Simulation summary

Calculations on In4Ga2Al2Sb5As3 (space group Pm) with HSEsol (remark: doubtful: it includes the strain energy of another functional's geometry) yield an energy of mixing from In2GaAlAs4 and In2GaAlSb4 in the R3m structure of 29.39 meV/atom.